Calculated properties

Al3NP2 [P3m1, trigonal], (11-20) biaxial strain, ε_∥ = +1.6%, ε_⊥ = 0
functional: HSE06
calculated smallest direct gap: 0.727 eV

MgZnO2 [P4/mmm]
functional: PBE+D3(BJ)
volume: 9.7 Å³ per atom

zinc-blende InP [F-43m], +1.5% uniaxial strain along [001]
functional: CHGNet 0.3.0 (machine-learned potential)
energy relative to the unstrained cell: 0.563 meV/atom
uniaxial stress, positive in tension: 0.491 GPa

hcp Lu
functional: PBE+D3
density of states within about 0.2 eV of the Fermi level: 1.600 states/eV per atom
mean Fermi velocity: 3.274 10⁵ m/s

LaHg2 [P6/mmm, hexagonal]
functional: PET-OMAD-S (machine-learned potential)
elastic constant C44: 21.88 GPa
Poisson's ratio (Hill average): 0.310
longitudinal speed of sound in a polycrystal: 2.781 km/s
transverse speed of sound in a polycrystal: 1.458 km/s
elastic Debye temperature: 165.8 K

δ′-NbN [P6_3/mmc, hexagonal]
functional: PET-OMAD-S (machine-learned potential)
shear modulus (Hill average): 171.6 GPa
Young's modulus (Hill average): 430.9 GPa
elastic constant C11: 504.8 GPa
elastic constant C12: 194.7 GPa
elastic constant C13: 178.5 GPa
elastic constant C33: 534.9 GPa
observed: NbN (hexagonal): Young's modulus 480 GPa; NbN (phase not stated): shear modulus 156 GPa (isotropic average)

rhombohedral Al4C3, -2.4% biaxial strain parallel to (0001)
functional: PBEsol
lattice constant a: 3.259 Å
lattice constant c: 25.17 Å
density: 3.099 g/cm³
mean distance to the nearest neighbour: 1.946 Å
shortest distance from Al to its first shell of neighbours: 1.913 Å
longest distance from Al to its first shell of neighbours: 2.195 Å
observed: unstrained Al4C3 (D71, R-3m): a = 3.33, c = 24.94 Å, density 2.95 g/cm³

TiMo [Pm-3m]
functional: r²SCAN
formation energy: -0.01 eV per atom